* gaseous HfF4(AsH3): PBE0-D3(BJ) shortest centre–ligand Hf–F bond length 1.892 Å, longest Hf–F distance from central atom to ligand 1.903 Å, Hf-As internuclear separation (center-ligand) 3.067 Å, q_IAO of the central Hf 1.88 e, QTAIM charge on the central Hf 2.79 e